First-principles data

At the GGA-PBEsol level, ordered Mg$_{0.2}$Cd$_{0.8}$S$_{0.2}$Se$_{0.8}$ (space group Imm2) (remark: without LO-TO splitting) shows a highest zone-center phonon frequency of 326 cm-1. At the r2SCAN+SOC level, Ti$_{3}$Al$_{5}$ (space group P4/mmm) shows a density of states within about 0.2 eV of the Fermi level of 0.611 states/eV per atom. At the r²SCAN level, SrCuTeF (space group P4/nmm) (-2.4% uniaxial strain along [100]) shows a static dielectric constant of 12.0. According to MACE-MPA-0 (machine-learned potential), In$_{2}$Ag$_{2}$SnSb (space group P4mm) has a formation energy of 0.01 eV/atom. According to HSE, TiSnS4 (space group I-4) (on the lattice of HfSnS4) has a theoretical band gap of 1.99 eV. According to MACE-MPA-0 (machine-learned potential), MgSn$_{3}$O$_{4}$ (space group Cmcm) has a lowest optical phonon at the zone centre (negative if imaginary) of -158.6 cm⁻¹. At the PET-OMAD-S (machine-learned potential) level, Ta$_{2}$MoSi (space group P4$_{2}$/mmc) (remark: without LO-TO splitting) shows a highest zone-center phonon frequency of 310 cm-1. At the PBEsol on HSE06 bands + SOC level, AlBP$_{2}$ (space group Pmn2$_{1}$) (+1.6% uniaxial strain parallel to [001]) shows an electron mobility at 300 K (mean over directions) of 184.7 cm²/(V s), an electron mobility at 300 K (along the stress) of 67.72 cm²/(V s), an electron mobility at 300 K (across the stress, on average) of 243.2 cm²/(V s), a hole mobility at 300 K (mean over directions) of 293.6 cm²/(V s), a hole mobility at 300 K (along the stress) of 135.1 cm²/(V s) and a hole mobility at 300 K (across the stress, on average) of 372.9 cm²/(V s). According to GGA-PBEsol, Ca$_{3}$Au$_{2}$ (space group P$\bar{3}$m1) (remark: without LO-TO splitting) has a highest zone-center phonon frequency of 188 cm-1. According to GGA-PBEsol, CsRb2Na3Bi2 (space group R-3m) has a shear modulus (Hill average) of 5.51 GPa, a Young's modulus (Hill average) of 14.04 GPa, an elastic constant C11 of 17.63 GPa, an elastic constant C12 of 5.48 GPa, an elastic constant C13 of 6.13 GPa and an elastic constant C33 of 23.51 GPa. According to GGA-PBEsol, Ag2SrSnCl6 (space group R3) (remark: doubtful) has a hole mass (harmonic mean over directions) of 1.312 m_e. According to r²SCAN, BaMgIn$_{3}$ (space group I$\bar{4}$m2) ((001) in-plane biaxial strain of -1%) has a volume of 29.1 Å³/atom. According to r²SCAN, ordered Cd$_{0.8}$Mg$_{0.2}$Se$_{0.4}$Te$_{0.6}$ (space group R3m) has a theoretical smallest direct gap of 0.767 eV. According to r²SCAN, Ba$_{3}$SrTa$_{2}$O$_{9}$ (space group P$\bar{3}$m1) ((0001) in-plane biaxial strain of -1%) has an energy relative to the unstrained cell of 1.964 meV/atom and a mean in-plane stress, positive in tension of -2.035 GPa. At the r2SCAN+rVV10 level, RuPtGa$_{2}$ (space group P4/mmm) shows a volume of 13.9 Å³/atom. At the GGA-PBEsol level, Ti$_{2}$Zn$_{2}$NiCuAl$_{2}$ (space group P$\bar{4}$m2) shows a formation energy of -0.32 eV/atom.